compound & space group & method & electronic permittivity by r2SCAN & experiment \\
\hline
ZnGaSbTe & R3m & DFT-r2SCAN & 11.11 & - \\
monoclinic indium orthovanadate & C2/m, no. 12 & DFT-r2SCAN & 3.85 & - \\
InSn$_2$I$_5$ & I4/mcm, no. 140 & DFT-r2SCAN & 7.04 & - \\
Cd$_5$TeS$_4$ & I$\bar{4}$m2, no. 119 & DFT-r2SCAN & 6.03 & - \\
Mg$_{15}$SnTe$_8$S$_8$ & C2, no. 5 & DFT-r2SCAN & 4.92 & - \\
magnesium thioindate & P4$_1$22, no. 91 & DFT-r2SCAN & 6.17 & - \\
B1 calcia & - & DFT-r2SCAN & 3.52 & electronic permittivity 3.33 (rocksalt) \\
In2SeS2 & Cc & DFT-r2SCAN & 5.82 & - \\
Ba$_2$Zr$_3$S$_8$ & C2/m, no. 12 & DFT-r2SCAN & 5.92 & - \\
Lu$_2$CdS$_4$ thiospinel & - & DFT-r2SCAN & 5.65 & - \\
BaCdSe2 & Pnma & DFT-r2SCAN & 6.23 & - \\
Ge$_3$TeSe$_2$ & P3m1, no. 156 & DFT-r2SCAN & 28.99 & - \\
BeSiP$_2$ & I$\bar{4}$2d, no. 122 & DFT-r2SCAN & 8.68 & - \\
SnGeSe$_2$ & Pmc2$_1$, no. 26 & DFT-r2SCAN & 14.21 & - \\
Cd4Se3S & Pmn21 & DFT-r2SCAN & 6.12 & - \\
AgCuCdSiS4 & I-4 & DFT-r2SCAN & 6.46 & - \\